First-principles data

[HSE] molybdomenite (PbSeO3): computed minimum direct band gap = 4.02 eV; vs measured: band gap = 3.17 eV
[r²SCAN] Np2N2Se (P-3m1): computed minimum direct band gap = 0.62 eV
[r²SCAN] Y2Ta2O7Cl2 (C2/m): computed minimum direct band gap = 3.75 eV
[HSE] Na3SbS4 (I-43m): computed minimum direct band gap = 3.14 eV
[HSE] orthorhombic Ag2SO4 (Fddd): computed minimum direct band gap = 3.30 eV
[HSE] AlHF2 (C2): computed minimum direct band gap = 7.16 eV
[HSE] BaCa4Te5 (I4/m): computed minimum direct band gap = 2.74 eV
[HSE] LuAuSn (F-43m): computed minimum direct band gap = 1.47 eV